Computed values

At the TASK level, Ca_Ga near the Al₂O₃/GaN(0001) interface (Ga-face GaN(0001)/Al₂O₃, interface no. 1, 3.3 Å on the GaN side) (remark: one site in one model; a metastable level in HSE06; the same calculation in HSE06 missed its lab check) shows a transition level above valence band of GaN (0/-1) of 0.29 eV.